SrCuSn$_2$Ge in I4mm by DFT-PBEsol -> E$_{form}$ -0.37 eV per atom
TaPt2Ni in I4/mmm by MACE-MPA-0 (machine-learned potential) -> E$_{form}$ -0.65 eV per atom
Mg$_2$CdI$_6$ in C2/m by PBEsol+D3(BJ) (remark: doubtful: it includes the strain energy of another functional's geometry) -> E$_{form}$ -1.28 eV per atom
InAl$_3$P$_3$As in P3m1 by mBEEF -> E$_{form}$ -0.60 eV per atom
In$_2$Al$_4$P$_3$Sb$_3$ in P3m1 by DFT (LDA) (remark: doubtful: it includes the strain energy of another functional's geometry) -> E$_{form}$ -0.23 eV per atom
V$_2$Ni in I4/mcm by PET-OMat-S (machine-learned potential) -> E$_{form}$ -0.06 eV per atom
Pd7Al in I4/mmm by DFT-r2SCAN -> E$_{form}$ -0.34 eV per atom
Nb$_2$GaC in R$\bar{3}$m by RPA@r2SCAN -> E$_{form}$ -0.53 eV per atom
Tl$_3$TeO$_3$F$_3$ in R3 by DFT-HSE06 -> E$_{form}$ -1.41 eV per atom
U$_3$O$_8$ in Cmmm, relaxed from Cmmm by OFR2 (remark: doubtful: it includes the strain energy of another functional's geometry) -> E$_{form}$ -3.27 eV per atom; vs experiment: U3O8 (alpha): formation enthalpy -3574.8 kJ/mol (298 K)
TiPt2SSe5 in Cm by HSE06+D3(BJ) (remark: doubtful: it includes the strain energy of another functional's geometry) -> E$_{form}$ -0.72 eV per atom
SnZn$_4$SSe$_4$ in R3m by MACE-MPA-0 (machine-learned potential) (remark: doubtful: it includes the strain energy of another functional's geometry) -> E$_{form}$ -0.41 eV per atom
TaNb$_4$ in I4/m by MACE-MPA-0 (machine-learned potential) -> E$_{form}$ 0.00 eV per atom
HgCd$_3$SeTe$_3$ in Cm by DFT-PBEsol -> E$_{form}$ -0.35 eV per atom
NpP in Fm$\bar{3}$m by SevenNet-0 (machine-learned potential) -> E$_{form}$ -0.87 eV per atom
Cu$_2$HgSnS$_2$Te$_2$ in Fmm2 by DFT-r2SCAN -> E$_{form}$ -0.25 eV per atom
HfTiSn4Al6 in I-42m by DFT-PBEsol -> E$_{form}$ -0.19 eV per atom
TaO$_2$ in P$\bar{3}$m1 by rVV10 -> E$_{form}$ -2.43 eV per atom
MgCd$_3$S$_4$ in R$\bar{3}$m by DFT-r2SCAN -> E$_{form}$ -0.94 eV per atom
BaIn$_6$Sn$_2$ in P4/mmm by DFT (LDA) -> E$_{form}$ -0.19 eV per atom
CaRhH$_6$ in R$\bar{3}$m by DFT-PBEsol -> E$_{form}$ -0.24 eV per atom
Pb$_2$SnS$_2$Te in P3m1 by DFT-PBEsol -> E$_{form}$ -0.45 eV per atom
Os$_4$O$_5$ in Cmcm by DFT-HSE06 -> E$_{form}$ 0.07 eV per atom
La2Ir3CuIn4 in P-4m2 by DFT-PBEsol -> E$_{form}$ -0.32 eV per atom
Na$_2$Hg$_2$AsP in P$\bar{4}$m2 by PET-OMAD-S (machine-learned potential) -> E$_{form}$ -0.19 eV per atom
Pb$_5$Zn$_2$Se$_2$Te$_5$ in R3m by DFT (LDA) (remark: doubtful: it includes the strain energy of another functional's geometry) -> E$_{form}$ -0.29 eV per atom
Ga5N2AsSb2 in I-4m2 by DFT-PBEsol -> E$_{form}$ 0.03 eV per atom
HfTa$_2$SiC$_4$ in P3m1 by DFT-PBEsol -> E$_{form}$ -0.02 eV per atom
In$_2$Al$_3$As$_4$Sb in Imm2 by WC -> E$_{form}$ -0.28 eV per atom
Zr6AlGaP in P-6 by MS0 (remark: doubtful: it includes the strain energy of another functional's geometry) -> E$_{form}$ -0.70 eV per atom
NiAuPd$_3$Al in P$\bar{6}$m2 by DFT-r2SCAN -> E$_{form}$ -0.23 eV per atom
AgCu5 in R32 by r2SCAN+rVV10 -> E$_{form}$ 0.09 eV per atom